With PBEsol on HSE06 bands + SOC, we obtain for w-boron nitride ((11-20)-plane biaxial strain: -0.8%) a μn (directional avg., T = 300 K) of 2993 cm² V⁻¹ s⁻¹, an electron mobility (strain-plane average, 300 K) of 3189 cm² V⁻¹ s⁻¹, a 300 K electron mobility, perpendicular to the plane of strain of 2601 cm² V⁻¹ s⁻¹, a μp at 300 K (isotropic average) of 752.9 cm² V⁻¹ s⁻¹, a hole mobility at 300 K averaged over directions in the strained plane of 858.0 cm² V⁻¹ s⁻¹ and a mobility of holes along the normal to the strained plane at T = 300 K of 542.7 cm² V⁻¹ s⁻¹. As measured, BN (cubic, F-43m) has a hole mobility of 500 cm²/(V s) (300 K, p-type, acceptor concentration 5e18 cm-3). As measured, unstrained BN (cubic, F-43m) has an electron mobility of 200 cm²/(V s) (300 K).